* orthorhombic CuNiPtSc in Pmmm, orthorhombic: hybrid DFT (HSE06) (remark: doubtful: it includes the strain energy of another functional's geometry) formation energy -0.7 eV per atom
* rhombohedral B2Al5As4Bi3 in R3m, rhombohedral: DFT (PBEsol) formation energy 0.2 eV per atom
* Ta3ZnN in Cmcm: TM (remark: doubtful: it includes the strain energy of another functional's geometry) formation energy -0.6 eV per atom
* tetragonal zirconium monosulfide in P4/nmm, tetragonal: PET-OMat-S (machine-learned potential) formation energy -1.5 eV per atom